Computed values

Task: estimate the r2SCAN+rVV10 result for TiRuAs (P-62m).
Answer: mean atomic volume 14.8 Å³ per atom

Task: estimate the DFT-r2SCAN result for orthorhombic Co3SnGe2 (Pnma, #62).
Answer: mean atomic volume 14.3 Å³ per atom

Q: What does at 0 K, r2SCAN give for tetragonal Al2WN4 (I-42d, #122)?
A: The largest component of the clamped Pockels tensor is 0.39 pm/V, the highest ratio of constant-strain n³r to relative permittivity along the field is 0.45 pm/V and the maximum clamped electro-optic figure of merit n³r is 4.7 pm/V.

Task: estimate the Meep, on r2SCAN result for RuOsGa2Al2 (P4/mmm).
Answer: polarization extinction ratio (PER) of the wire grid at 365 nm 52.5 dB and transmission of the wire grid at 365 nm 54 %

Q: What does the Bethe-Salpeter equation (on r2SCAN's bands) give for monoclinic LiAlSi2N4 (Pc, #7) (gap: HSE06)?
A: The lowest singlet exciton binding energy from the Bethe–Salpeter equation is 0.369 eV, the energy spacing from the lowest singlet exciton (S1) to the first nondark one is 5 meV and the exciton singlet–triplet splitting is 74.1 meV.

Q: What does r2SCAN+U give for MgNiO2 (I41/amd) (temperature: 300) (remark: without scattering by spins)?
A: The maximum directional κL at room temperature from the r2SCAN+U phonon Boltzmann transport equation is 37.44 W m-1 K-1, the average κL at room temperature without isotope scattering (r2SCAN+U, phonon BTE) is 37.64 W m-1 K-1, the κL along a at room temperature (BTE, r2SCAN+U) is 37.44 W m-1 K-1, the b-axis lattice thermal conductivity κl at room temperature from Boltzmann transport theory at the r²SCAN+U level is 37.44 W m-1 K-1 and the c-axis lattice thermal conductivity at room temperature from the Boltzmann transport equation with r2SCAN+U is 34.96 W m-1 K-1.

Task: estimate the DFT-r2SCAN result for elpasolite-type K2LiFeF6 (111) (Fm-3m, #225) (different surface termination) (remark: may be polar).
Answer: surface formation energy 0.97 J/m²

Task: estimate the r2SCANh result for YMg5Al9C10 (Cm).
Answer: electronic part of the relative permittivity (εel) 7.59, frequency of the lowest Γ-point optical mode 133 cm⁻¹ and maximum phonon frequency ω_max at Γ (with NAC) 821 cm⁻¹

Q: What does a learned potential, quasi-harmonic to first order, on a structure that the potential relaxed and DFT didn't give for rhombohedral MoBO3 (R-3c, #167)?
A: The coefficient of linear thermal expansion parallel to c at room temperature (machine learning force field) is 9.5 10⁻⁶/K.

Task: estimate the rev-vdW-DF2 result for orthorhombic TiSnS3 (Pnma, #62).
Answer: magnetic moment 0.00 μ_B/atom

Q: What does DFT-r2SCAN give for TaGe2 (P6222)?
A: The charge-current spin polarization Pj (majority spin positive) is 0.00 %, the lowest plasma frequency ωp along any direction is 3.82 eV, the ħω_p (largest principal component) is 3.88 eV, the product of bulk resistivity and electron mean free path is 17.4 10⁻¹⁶ Ω m², the best-axis ρλ product is 16.4 10⁻¹⁶ Ω m² and the resistivity scaling figure of merit ρ0 × λ (worst axis) is 19.8 10⁻¹⁶ Ω m².

Q: What does the Boltzmann equation for a metal (r2SCAN, scaled by Ziman's formula, with PBEsol's spin-orbit correction) give for Ra2N (R-3m) (spin-orbit: if heavy)?
A: The phonon-limited resistivity at 77 K from the Ziman formula (r2SCAN, including any spin-orbit correction) is 8.14 uOhm cm.